bare Ru(0001), RuO4 adsorbed on a full inhibitor layer of hexanethiol (bound by HexSH → C6H13S* + ½ H2; 5.7 per nm²), less one molecule per cell,, 1.57 nm² cell
functional: r²SCAN+rVV10
nearest-neighbor distance from the molecule's O to surface Ru: 1.96 Å
vertical distance of the precursor's Ru above the undisturbed layer's highest heavy atom: -6.9 Å
total Bader charge of the adsorbed molecule: -1.76 e